DFT results

Task: estimate the PBE result for cubic AsB [F-43m, #216] ((001) biaxial strain, ε = +0.5%).
Answer: mean high-frequency relative permittivity 9.899